Q: What does hybrid DFT (HSE06) give for Tl2Ga2Sb2O7 in P-3m1?
A: The computed energy gap is 3.92 eV.